monoclinic In2S3 (No. 9) by r2SCAN -> band edge's slope at 300 K (valence edge at a fixed lattice) 0.49 meV/K, band edge's zero point shift (valence edge at a fixed lattice) 83 meV, band edge's shift at 300 K (valence edge at a fixed lattice) 190 meV
orthorhombic Mg2(BO3)F (No. 62) by r2SCAN -> band edge's slope at 300 K (conduction edge at a fixed lattice) -0.35 meV/K, band edge's zero point shift (conduction edge at a fixed lattice) -289 meV, band edge's shift at 300 K (conduction edge at a fixed lattice) -337 meV
cubic ordered Ga0.875Al0.125P (No. 216) by r2SCAN -> band edge's slope at 300 K (valence edge at a fixed lattice) 0.13 meV/K, band edge's zero point shift (valence edge at a fixed lattice) 34 meV, band edge's shift at 300 K (valence edge at a fixed lattice) 60 meV
KMgBr2Cl (P21/m) by r2SCAN -> band edge's slope at 300 K (valence edge at a fixed lattice) 1.03 meV/K, band edge's zero point shift (valence edge at a fixed lattice) 297 meV, band edge's shift at 300 K (valence edge at a fixed lattice) 516 meV
Cu2ZnSnS4 (I-4) by r2SCAN -> band edge's slope at 300 K (valence edge at a fixed lattice) -0.04 meV/K, band edge's zero point shift (valence edge at a fixed lattice) 11 meV, band edge's shift at 300 K (valence edge at a fixed lattice) -2 meV
grossite (CaAl4O7) by r2SCAN -> band edge's slope at 300 K (conduction edge at a fixed lattice) -0.37 meV/K, band edge's zero point shift (conduction edge at a fixed lattice) -227 meV, band edge's shift at 300 K (conduction edge at a fixed lattice) -290 meV
ferroelectric LiTaO3 (R3c) by r2SCAN -> band edge's slope at 300 K (valence edge at a fixed lattice) 0.50 meV/K, band edge's zero point shift (valence edge at a fixed lattice) 330 meV, band edge's shift at 300 K (valence edge at a fixed lattice) 417 meV
tetragonal SrS3 (No. 113) by r2SCAN -> band edge's slope at 300 K (valence edge at a fixed lattice) 0.39 meV/K, band edge's zero point shift (valence edge at a fixed lattice) 97 meV, band edge's shift at 300 K (valence edge at a fixed lattice) 176 meV
zinc blende ZnS by r2SCAN -> band edge's slope at 300 K (valence edge at a fixed lattice) 0.19 meV/K, band edge's zero point shift (valence edge at a fixed lattice) 54 meV, band edge's shift at 300 K (valence edge at a fixed lattice) 90 meV
monoclinic Al7BN8 (No. 8) by r2SCAN -> band edge's slope at 300 K (valence edge at a fixed lattice) 0.18 meV/K, band edge's zero point shift (valence edge at a fixed lattice) 226 meV, band edge's shift at 300 K (valence edge at a fixed lattice) 249 meV
cubic MgTe (No. 216) by r2SCAN -> band edge's slope at 300 K (conduction edge at a fixed lattice) -0.42 meV/K, band edge's zero point shift (conduction edge at a fixed lattice) -45 meV, band edge's shift at 300 K (conduction edge at a fixed lattice) -144 meV
InGeS3 (P-31m) by r2SCAN -> band edge's slope at 300 K (valence edge at a fixed lattice) 0.26 meV/K, band edge's zero point shift (valence edge at a fixed lattice) 86 meV, band edge's shift at 300 K (valence edge at a fixed lattice) 136 meV
trigonal ordered Ge0.5Si0.5O2 (No. 152) by r2SCAN -> band edge's slope at 300 K (valence edge at a fixed lattice) 0.58 meV/K, band edge's zero point shift (valence edge at a fixed lattice) 441 meV, band edge's shift at 300 K (valence edge at a fixed lattice) 546 meV
BaTe2 (I4/mcm) by r2SCAN -> band edge's slope at 300 K (valence edge at a fixed lattice) -0.01 meV/K, band edge's zero point shift (valence edge at a fixed lattice) 12 meV, band edge's shift at 300 K (valence edge at a fixed lattice) 8 meV
orthorhombic HfGeTe4 (No. 36) by r2SCAN -> band edge's slope at 300 K (valence edge at a fixed lattice) 0.08 meV/K, band edge's zero point shift (valence edge at a fixed lattice) 10 meV, band edge's shift at 300 K (valence edge at a fixed lattice) 27 meV
cubic ordered In0.25Al0.75Sb (No. 215) by r2SCAN -> band edge's slope at 300 K (valence edge at a fixed lattice) 0.17 meV/K, band edge's zero point shift (valence edge at a fixed lattice) 21 meV, band edge's shift at 300 K (valence edge at a fixed lattice) 59 meV
wurtzite-derived Mg2PN3 by r2SCAN -> band edge's slope at 300 K (valence edge at a fixed lattice) 0.19 meV/K, band edge's zero point shift (valence edge at a fixed lattice) 208 meV, band edge's shift at 300 K (valence edge at a fixed lattice) 239 meV
Y2SiO5 (P21/c) by r2SCAN -> band edge's slope at 300 K (valence edge at a fixed lattice) 0.53 meV/K, band edge's zero point shift (valence edge at a fixed lattice) 399 meV, band edge's shift at 300 K (valence edge at a fixed lattice) 482 meV
rhombohedral MgCN2 (No. 166) by r2SCAN -> band edge's slope at 300 K (conduction edge at a fixed lattice) -0.32 meV/K, band edge's zero point shift (conduction edge at a fixed lattice) -298 meV, band edge's shift at 300 K (conduction edge at a fixed lattice) -342 meV
monoclinic ZrMo2O8 (No. 12) by r2SCAN -> band edge's slope at 300 K (conduction edge at a fixed lattice) -0.15 meV/K, band edge's zero point shift (conduction edge at a fixed lattice) -192 meV, band edge's shift at 300 K (conduction edge at a fixed lattice) -214 meV
Ge by r2SCAN -> band edge's slope at 300 K (conduction edge at a fixed lattice) -0.07 meV/K, band edge's zero point shift (conduction edge at a fixed lattice) -7 meV, band edge's shift at 300 K (conduction edge at a fixed lattice) -24 meV
RhPSe (P213) by r2SCAN -> band edge's slope at 300 K (valence edge at a fixed lattice) 0.18 meV/K, band edge's zero point shift (valence edge at a fixed lattice) 44 meV, band edge's shift at 300 K (valence edge at a fixed lattice) 76 meV
zinc blende Ge0.5Si0.5 by r2SCAN -> band edge's slope at 300 K (valence edge at a fixed lattice) 0.12 meV/K, band edge's zero point shift (valence edge at a fixed lattice) 27 meV, band edge's shift at 300 K (valence edge at a fixed lattice) 50 meV
trigonal LaSnSbO6 (No. 149) by r2SCAN -> band edge's slope at 300 K (conduction edge at a fixed lattice) -0.38 meV/K, band edge's zero point shift (conduction edge at a fixed lattice) -202 meV, band edge's shift at 300 K (conduction edge at a fixed lattice) -265 meV